Calculations on a (101)-oriented surface of In4CdAg3 (I4/mmm, #139) with r²SCAN+rVV10 yield a surface energy of 0.59 J/m2.
Calculations on a (11-20)-oriented surface of AlMg2Ca2ON3 (P3m1, #156) with r2SCAN yield a surface energy of 1.60 J/m2.
With r²SCAN+rVV10, we obtain for a (010)-oriented surface of ordered Rb2Te1.5S1.5 (P1, #1) a surface energy of 0.27 J/m2.
With r2SCAN, we obtain for a (112)-oriented surface of Au4Ag3Pd5 (P-4m2, #115) a surface energy of 1.31 J/m2.
Calculations on a (10-1)-oriented surface of MoNb4Ti2Hf (C2/m, #12) with r2SCAN yield a surface energy of 2.28 J/m2.
With r²SCAN+rVV10, we obtain for a (20-1)-oriented surface of Po5Te4I (C2/m, #12) a surface energy of 0.25 J/m2.
With r2SCAN, we obtain for a (110)-oriented surface of UBiBaCsO7 (Imma, #74) a surface energy of 0.76 J/m2.
Calculations on a (100)-oriented surface of IrSiS (P2_1/c, #14) with r2SCAN yield a surface energy of 0.81 J/m2.
Calculations on a (001)-oriented surface of ordered Hf0.5Zr0.5Au3 (Pmm2, #25) with r2SCAN yield a surface energy of 1.38 J/m2.
With r²SCAN+U, we obtain for a (10-14)-oriented surface of ScCrB2O6 (R-3, #148) a surface energy of 1.09 J/m2.
Calculations on a (11-20)-oriented surface of RuTiP (P-62m, #189) with r²SCAN+rVV10 yield a surface energy of 2.42 J/m2.
Calculations on a (121)-oriented surface of tungsten oxytetrafluoride (I4/m, #87) with r²SCAN+U+rVV10 yield a surface energy of 0.07 J/m2.
Calculations on a (100)-oriented surface of InSi4P (C2, #5) with r2SCAN yield a surface energy of 0.68 J/m2.
Calculations on a (111)-oriented surface of RuMoGe (F-43m, #216) with r²SCAN+rVV10 yield a surface energy of 2.49 J/m2.
Calculations on a (11-23)-oriented surface of AlBeAsTe (R3m, #160) with r2SCAN (remark: may be polar) yield a surface energy of 0.82 J/m2.
Calculations on a (213)-oriented surface of MoLi2SiN4 (I-4, #82) with r2SCAN yield a surface energy of 1.63 J/m2.
Calculations on a (111)-oriented surface of AuCsSi2Cl6 (Pa-3, #205) with r2SCAN yield a surface energy of 0.11 J/m2.
Calculations on a (110)-oriented surface of GaGe2Si2As (P2_12_12_1, #19) with r2SCAN (remark: may be polar) yield a surface energy of 1.07 J/m2.
Calculations on the (100) surface of Cd4SbP3 (Pc) with r2SCAN yield a surface energy of 0.48 J/m2.
With r²SCAN+rVV10, we obtain for a (111)-oriented surface of HfBa2Te2Se2 (Pbam, #55) a surface energy of 0.56 J/m2.
Calculations on a (0001)-oriented surface of LaSb3Te6 (R3m, #160) with r²SCAN+rVV10 yield a surface energy of 0.18 J/m2.
With r²SCAN+rVV10, we obtain for the (001) surface of KAlO2 (Pbca) a surface energy of 1.50 J/m2.
With r²SCAN+rVV10, we obtain for a (10-14)-oriented surface of Ta3CoY2Ba6O18 (R-3, #148) (no spin) a surface energy of 1.26 J/m2.
Calculations on a (0001)-oriented surface of Mo3W2Mg3N10 (P6_3/mmc, #194) with r2SCAN yield a surface energy of 2.64 J/m2.
With r2SCAN, we obtain for a (110)-oriented surface of MgAs4 (P4_12_12, #92) (remark: may be polar) a surface energy of 0.71 J/m2.
Calculations on a (110)-oriented surface of GaNi4Zr4Ge2As (I-42m, #121) (no spin) with r2SCAN (remark: may be polar) yield a surface energy of 2.19 J/m2.
Calculations on the (001) surface of Mg5ZnGa2 (I4/mcm) with r2SCAN yield a surface energy of 0.69 J/m2.
With r²SCAN+rVV10, we obtain for a (10-11)-oriented surface of Bi2CaNa4 (R-3m, #166) a surface energy of 0.48 J/m2.
With r2SCAN, we obtain for a (001)-oriented surface of Cs4RbSiBiAs2 (P2_1/m, #11) (remark: perhaps lowered by a distortion) a surface energy of 0.14 J/m2.
Calculations on a (211)-oriented surface of V2Nb (Fd-3m, #227) with r²SCAN+rVV10 yield a surface energy of 3.08 J/m2.
With r²SCAN+rVV10, we obtain for a (0001)-oriented surface of AgPt2 (P-3m1, #164) a surface energy of 1.59 J/m2.
With r2SCAN, we obtain for a (101)-oriented surface of ordered PbTe0.2S0.8 (I4/m, #87) a surface energy of 0.24 J/m2.